Calculated properties

Tc on Si's site in β-Si3N4 in P63/m (charge 0, spin 1/2, about Cs symmetry, nucleus: Tc with 4 N at 1.87 to 2.02 Å, part of the defect and with the most spin) was studied in hybrid DFT (HSE06) (remark: transition-metal guests' couplings missed their lab check; the orbital term is left out, and may be large), where its principal ⁹⁹Tc hyperfine value (smallest in size) equals -183 MHz, its principal ⁹⁹Tc hyperfine value (middle in size) equals -186 MHz, its principal ⁹⁹Tc hyperfine value (largest in size) equals -567 MHz and its core-polarization part of the isotropic ⁹⁹Tc hyperfine coupling equals -69.8 MHz.